Nb1 Ni1 Se6 Ti1 (P3m1) | r2SCAN+rVV10 | crystallographic density Dx: 5.93 g/cm3 | crystal binding energy relative to isolated atoms: 4.51 eV atom⁻¹ | DOS(EF): 0.40 per eV per atom
Ga1 P1 Zr1 (P4/nmm) | r2SCAN+rVV10 | crystallographic density Dx: 6.04 g/cm3 | crystal binding energy relative to isolated atoms: 5.05 eV atom⁻¹ | DOS(EF): 0.465 per eV per atom